First-principles data

Crystal & System & Method & Remark & Result \\
\hline
amorphous InGaZnO4 (cooled at 270 K/ps) & O atom (neighbours Zn at 2.00 Å (which has 4 O), Zn at 2.00 Å (4 O), In at 2.11 Å (4 O), In at 2.16 Å (5 O); 2.52 Å from the defect) at an O vacancy holding one H (charge +1; as H on metal; the missing O was bonded to 1 In, 1 Ga and 1 Zn; nearest metals Ga at 2.0 Å, In at 2.1 Å, Zn at 2.7 Å, In at 3.1 Å and Ga at 3.4 Å) & r2SCAN ΔSCF & not checked against measurements; a learned potential made the glass; without the cell's charged background, about 0.2 eV higher per unit of positive charge & core-level O 1s binding-energy shift (relative to its element's mean in the defect-free film) 0.49 eV \\
amorphous SiO2 with 4.1 OH per nm² & O atom (in H2HfO2; bonded to H and Hf; one of 2 alike) of the adsorbed product of the step O-H* + O-Hf(OH)3* → (O)2Hf(OH)2* + H2O (earlier: HfCl4 binds at O-H and loses Cl as HCl, then H2O replaces the grafted group's Cl with OH, releasing HCl (three times)), coverage 0.69 per nm² & r2SCAN ΔSCF on r2SCAN+rVV10 geometries & not checked against measurements; one small patch, and a learned potential made the glass; the surface is metastable, as it has a lower form; the product may have lower forms & core-level O 1s binding-energy shift (relative to O bonded to 2 H in gaseous H2O) -1.94 eV; initial-state part of the O 1s shift (relative to O bonded to 2 H in gaseous H2O) 0.46 eV; final-state (screening) part of the O 1s shift (relative to O bonded to 2 H in gaseous H2O) -2.40 eV \\